H2 adsorbed on a full inhibitor layer of aniline (bound by aniline + OH* → C6H6N* + H2O; 2.7 per nm²) on amorphous MoO3, OH coverage 4.1 nm⁻² (native MoOx model) (1.46 nm² surface unit cell) was studied in optB88-vdW//r²SCAN+rVV10 (remark: r2SCAN+rVV10 missed its lab check on layers' densities and losses; one patch of a glass that a learned potential made), where its adsorption energy of the intact molecule, negative when bound equals -0.09 eV. Within transition-state theory on optB88-vdW//r²SCAN+rVV10, (ethylcyclopentadienyl)(pyrrolyl)ruthenium adsorbed on a full inhibitor layer of acetylacetone (enol) (bound by Hacac → C5H7O2* + ½ H2; 3.4 per nm²), less one molecule per cell, on bare TiN(100) slab (1.78 nm² surface unit cell) (remark: not checked against measurements; with estimated vibrations) is found to have an Arrhenius E_a for molecular desorption at 250 °C of 0.72 eV, a log10(k_des/s⁻¹) for molecular desorption at 150 °C of 9.3, a log10(k_des/s⁻¹) for molecular desorption at 250 °C of 11.0 and a log10(k_des/s⁻¹) for molecular desorption at 350 °C of 12.1. The reaction Ru(PhEt)(Et-chd) → Ru(PhEt)* + Et-chd (Ru(PhEt)(Et-chd) = (1-ethyl-1,4-cyclohexadiene)(ethylbenzene)ruthenium) on non-crystalline SiO2 with an areal fluorine density of 4.1 atoms nm⁻² (at a gas pressure of 10 Pa, in a 1.45 nm² simulation cell) was studied in transition-state theory on optB88-vdW//r²SCAN+rVV10 (remark: r2SCAN+rVV10 missed its lab check on sticking probabilities; a higher saddle may lie on the way; a lower path may exist; a structure isn't fully relaxed; an unconfirmed saddle; an upper limit; crowded by its periodic images; one patch of a glass that a learned potential made; the slab has a lower form), where its activation energy of the reaction from the adsorbed state, from the local Arrhenius slope at 250 °C equals 2.01 eV and its log10 of the forward rate constant from the adsorbed state (s⁻¹) at 250 °C equals -5.5. Within transition-state theory on HSE06-D3(BJ)//r²SCAN+rVV10, the reaction Mo(PhEt)2 → Mo(PhEt)* + PhEt (Mo(PhEt)2 = bis(ethylbenzene)molybdenum) on monoclinic HfO2(-111) chlorinated to 2.3 Cl/nm² at terminal sites and 6.9 Cl/nm² at bridging sites (at a gas pressure of 10 Pa, in a 1.31 nm² simulation cell) (remark: not checked against measurements; includes the strain of a crowded layer) is found to have an E_a for desorption of the gaseous product (Arrhenius, 250 °C) of 0.66 eV and a log10 of the rate coefficient for desorption of the gaseous product in s⁻¹ at 250 °C of 10.3. H2 adsorbed on wurtzite CoO(0001) with 5.7 bridging OH per nm² (a model of cobalt's native oxide), carrying the product of RuCp2 → C10H9Ru* + H* (by C-H scission, and then H2O leaves to the gas, taking the surface's OH with it) (1.40 nm² surface unit cell) was studied in transition-state theory on optB88-vdW//r²SCAN+rVV10 (remark: not checked against measurements; the precursor's own reaction is doubtful; this method nearly closes the oxide's gap), where its Arrhenius E_a for molecular desorption at 250 °C equals 0.01 eV, its log10(k_des/s⁻¹) for molecular desorption at 150 °C equals 12.9, its log10(k_des/s⁻¹) for molecular desorption at 250 °C equals 13.0, its log10(k_des/s⁻¹) for molecular desorption at 350 °C equals 13.0 and its log10(k_des/s⁻¹) for molecular desorption at 450 °C equals 13.0. Within transition-state theory on optB88-vdW//r²SCAN+rVV10, the reaction Ru(EtCp)* + H2 → RuH* + EtCpH on AlN(0001), with NH2 on three in four of the top Al atoms and NH3 on the rest, carrying the product of N-H* + Ru(EtCp)(dmpd) → N-Ru(EtCp)* + Hdmpd (at a gas pressure of 10 Pa, in a 1.00 nm² simulation cell) (remark: not checked against measurements; a lower path may exist; a structure isn't fully relaxed; the polar slab has an unscreened field; the precursor's own reaction is doubtful; the product can fall back, so it assumes a further step that takes 1 s; the saddle covers only part of the step; the saddle may be that of another motion) is found to have a log10 of the site-normalised net rate (s⁻¹) at 150 °C, parallel reactions not considered of -22.5, a log10 of the site-normalised net rate (s⁻¹) at 250 °C, parallel reactions not considered of -20.2, a log10 of the site-normalised net rate (s⁻¹) at 350 °C, parallel reactions not considered of -17.9 and a log10 of the site-normalised net rate (s⁻¹) at 450 °C, parallel reactions not considered of -14.5. The reaction O-H* + MoF6 → O-MoF5* + HF on hydroxylated rutile SnO2(110), with 4.7 terminal OH and 4.7 bridging OH per nm² (1.29 nm² surface unit cell) was studied in HSE06-D3(BJ)//r²SCAN+rVV10 (remark: r2SCAN+rVV10 missed its lab check on barriers; a lower path may exist; a proton moves first, over the path's highest saddle; includes a surface proton's move; other bonds change too; sensitive to the slab's thickness), where its activation barrier relative to the adsorbed state equals 0.20 eV. Tetrakis(dimethylamido)hafnium adsorbed on a full inhibitor layer of butyl(dimethylamino)dimethylsilane (bound by SiMe2(nBu)(NMe2) → SiC8H20N* + ½ H2; 1.9 per nm²), less one molecule per cell, on bare Ru(0001) surface (1.57 nm² surface unit cell) was studied in r²SCAN+rVV10 (remark: not checked against measurements; the inhibitors move aside, over an unknown barrier), where its adsorption energy of the intact molecule, negative when bound equals -2.38 eV. The reaction [C6H6N]* + InMe3 → Me* + [C6H6N]InMe2 (InMe3 = trimethylindium) at a full inhibitor layer of aniline (bound by aniline + OH* → C6H6N* + H2O; 4.5 per nm²) on non-crystalline Al2O3 with 7.2 surface OH groups per square nanometer (1.11 nm² surface unit cell) was studied in rev-vdW-DF2//r²SCAN+rVV10 (remark: not checked against measurements; one patch of a glass that a learned potential made; the slab has a lower form), where its ΔE‡ relative to the separated reactants equals 1.78 eV, its activation barrier relative to the adsorbed state equals 2.18 eV, its energy change of reaction from isolated reactants to adsorbed products equals 1.61 eV and its reaction energy between isolated reactants and isolated products equals 2.04 eV. Within transition-state theory on rev-vdW-DF2//r²SCAN+rVV10, H2O adsorbed on a full inhibitor layer of butyltrihydroxysilane (bound by Si(nBu)(OH)3 → SiC4H11O3* + ½ H2; 5.4 per nm²) on bare W(110) (1.48 nm² cell, gas at 10 Pa) (remark: r2SCAN+rVV10 missed its lab check on layers' densities and losses; includes a rearrangement of the surface) is found to have a log10 of the equilibrium site occupancy (fraction of sites) by the intact molecule at 250 °C, neglecting reactions of -6.5. The reaction [C8H17O3P]H* + MoCl5 → [C8H17O3P]MoCl4* + HCl at a full inhibitor layer of octylphosphonic acid (bound by OctPO3H2 → PC8H18O3* + ½ H2; 5.9 per nm²), less one molecule per cell, on bare Mo(110) surface (at a gas pressure of 10 Pa, in a 1.54 nm² simulation cell) was studied in transition-state theory on optB88-vdW//r²SCAN+rVV10 (remark: not checked against measurements; a higher saddle may lie on the way; each molecule is taken to wait as the bound ion; from a constrained structure, not a true saddle; the adsorbed precursor is ionized, so this holds only at about one per cell; the reference layer relaxed to a lower form; with estimated vibrations), where its activation energy of the reaction from the adsorbed state, from the local Arrhenius slope at 400 °C equals 1.71 eV and its log10 of the forward rate constant from the adsorbed state (s⁻¹) at 400 °C equals -0.8. The reaction [C6H6N]* + Ta(NMe2)5 → NMe2* + [C6H6N]Ta(NMe2)4 (Ta(NMe2)5 = pentakis(dimethylamido)tantalum) at a full inhibitor layer of aniline (bound by aniline → C6H6N* + ½ H2; 5.4 per nm²), less one molecule per cell, on bare Cu(111) surface (1.48 nm² surface unit cell) was studied in optB88-vdW//r²SCAN+rVV10 (remark: not checked against measurements; a surface atom is drawn up, over an unknown barrier), where its reaction energy between isolated reactants and isolated products equals 1.64 eV. The reaction Mo(NMe2)4 → C8H23MoN4* + H* (by C-H scission; Mo(NMe2)4 = tetrakis(dimethylamido)molybdenum) on disordered RuO2 adlayer on Ru(0001) with surface OH coverage of 3.8 per nm² (model of native RuOx on Ru) (1.57 nm² surface unit cell) was studied in r²SCAN+rVV10 (remark: this method missed its lab check on barriers; one patch of a glass that a learned potential made), where its ΔE‡ relative to the separated reactants equals -3.09 eV. MoO2Cl2 adsorbed on a full inhibitor layer of (dimethylamino)trimethylsilane (bound by SiMe3(NMe2) → SiC5H14N* + ½ H2; 2.0 per nm²) on bare tetragonal W2N(001), β-Mo2N-type (1.46 nm² surface unit cell) was studied in transition-state theory on rev-vdW-DF2//r²SCAN+rVV10 (remark: not checked against measurements; its electronic state is in doubt; the slab has a lower form; with estimated vibrations), where its Arrhenius E_a for molecular desorption at 400 °C equals 5.32 eV, its log10(k_des/s⁻¹) for molecular desorption at 250 °C equals -31.9, its log10(k_des/s⁻¹) for molecular desorption at 400 °C equals -20.4 and its log10(k_des/s⁻¹) for molecular desorption at 550 °C equals -13.2. The reaction N-H* + NiCp2 → N-Ni(C5H5)* + CpH (NiCp2 = bis(cyclopentadienyl)nickel) on amorphous Si3N4 with 4.3 NH2 and 4.3 NH per nm² (1.16 nm² cell) was studied in r²SCAN+rVV10 (remark: not checked against measurements; its edge-sharing tetrahedra may be unusually reactive; one patch of a glass that a learned potential made; the slab has a lower form), where its energy change of reaction from isolated reactants to adsorbed products equals 0.01 eV, its reaction energy between isolated reactants and isolated products equals 0.87 eV, its ΔE, separated reactants → separated products, annealed surface equals 0.62 eV and its byproduct desorption energy, E_des equals 0.86 eV. The reaction MoCl5 → MoCl4* + Cl* (opening one of the surface's Si-Si bonds) on Si(110), with one H on each top Si atom (1.25 nm² cell) was studied in HSE06-D3(BJ)//r²SCAN+rVV10 (remark: r2SCAN+rVV10 missed its lab check on barriers; a higher saddle may lie on the way; a spin crossing wasn't calculated; other bonds change too), where its ΔE‡ relative to the separated reactants equals 0.49 eV and its highest barrier measured from an on-path minimum equals 1.47 eV. The initial uptake of bis(ethylbenzene)molybdenum with no inhibitor on wurtzite CoO(0001) with 5.7 bridging OH per nm² (a model of cobalt's native oxide) versus amorphous SiO2 with 4.1 OH per nm² (precursor at 10 Pa) was studied in transition-state theory on rev-vdW-DF2//r²SCAN+rVV10 (no better than guessing on published processes) (remark: this method missed its lab check on sticking probabilities; first steps on ideal surfaces, not a film's selectivity; one patch of a glass that a learned potential made; the limits are for a further step that takes 1 s or no time; the slab has a lower form; this approach missed its lab check on selectivity; this method nearly closes the oxide's gap; uptake on SiO2 is rough; uptake on oxidised Co may be too low), where its lower limit of log10 of the uptake rate on oxidised Co over that on SiO2 at 150 °C equals 1.5, its lower limit of log10 of the uptake rate on oxidised Co over that on SiO2 at 250 °C equals 1.3, its lower limit of log10 of the uptake rate on oxidised Co over that on SiO2 at 350 °C equals 1.2, its upper limit of log10 of the uptake rate on oxidised Co over that on SiO2 at 150 °C equals 3.8, its upper limit of log10 of the uptake rate on oxidised Co over that on SiO2 at 250 °C equals 5.8 and its upper limit of log10 of the uptake rate on oxidised Co over that on SiO2 at 350 °C equals 7.2. Within rev-vdW-DF2//r²SCAN+rVV10, the reaction Hf(NMe2)4 → Hf(NMe2)3* + NMe2* (Hf(NMe2)4 = tetrakis(dimethylamido)hafnium) on bare Rh(111) surface (0.99 nm² surface unit cell) (remark: r2SCAN+rVV10 missed its lab check on barriers; crowded by its periodic images; its electronic state is in doubt; r2SCAN+rVV10's magnetism here may be an artefact) is found to have an activation barrier relative to the adsorbed state of 0.78 eV and a ΔE‡ relative to the separated reactants of -2.50 eV. The reaction O-H* + Ru(EtCp)2 → O-Ru(EtCp)* + EtCpH (Ru(EtCp)2 = bis(ethylcyclopentadienyl)ruthenium) at a full inhibitor layer of (dimethylamino)trimethylsilane (bound by SiMe3(NMe2) + H* → SiC3H9* + C2H7N; 2.5 per nm²) on NH2/OH/NH-terminated amorphous Si2N2O (1.7, 3.4 and 3.4 groups/nm², respectively) (at a gas pressure of 10 Pa, in a 1.18 nm² simulation cell) was studied in transition-state theory on r²SCAN+rVV10 (remark: not checked against measurements; from a constrained structure, not a true saddle; its edge-sharing tetrahedra may be unusually reactive; one patch of a glass that a learned potential made; the slab has a lower form; with estimated vibrations), where its log₁₀ of the Arrhenius prefactor for the surface reaction starting from the adsorbed state, in s⁻¹, at 250 °C equals 12.8 and its log10 of the forward rate constant from the adsorbed state (s⁻¹) at 250 °C equals -33.2.